crystal	symmetry	system	method	remark	result	lab value
scandium aluminum nitride (ScAlN$_{2}$)	P3m1	+0.75% uniaxial strain parallel to [0001]	PBEsol	-	volume per atom 12 Å³/atom	-
indium aluminum nitride (InAl$_{3}$N$_{4}$)	P3m1	(0001) in-plane biaxial strain of -1%	MACE-MPA-0 (machine-learned potential)	-	ΔE vs. the undeformed cell 2.816 meV per atom; mean in-plane stress (negative in compression) -3.833 GPa	-
Ga$_{3}$B$_{3}$N$_{4}$As$_{2}$	P3m1	-	rev-vdW-DF2	-	electronic DOS in a window of about ±0.4 eV centered on the Fermi energy 0.268 states/eV per atom	-
Sn$_{4}$GeSi$_{3}$	Pm	-3% uniaxial strain parallel to [010]	PBE+SOC	-	electronic DOS in a window of about ±0.2 eV centered on the Fermi energy 0.097 states/eV per atom	-
Li2BiNbO6	R3	-1% biaxial strain in the (0001) plane	PBE0@PBE	-	calculated lowest direct bandgap 4.011 eV	-
33R-SiC	R3m	-	PBE	-	a 3.095 Å; c 83.53 Å; mass density 3.171 g/cm3; mean nearest-neighbor separation 1.895 Å; shortest bond length from C to its first coordination sphere 1.894 Å; d$_{max}$ from C to its first coordination shell 1.904 Å	a = 3.08, c = 83.1 Å (33R); SiC (phase not stated): density = 3211 kg/m³, or 3.211 g/cm³
zinc cadmium telluride (ZnCd$_{5}$Te$_{6}$)	P31m	(0001) in-plane biaxial strain of +2%	HSEsol	-	calculated lowest direct bandgap 1.341 eV	-
W	Pm$\bar{3}$n	-	LDA	doubtful: it includes the strain energy of another functional's geometry	energy relative to the face-centred cubic (fcc) structure -397.9 meV per atom	-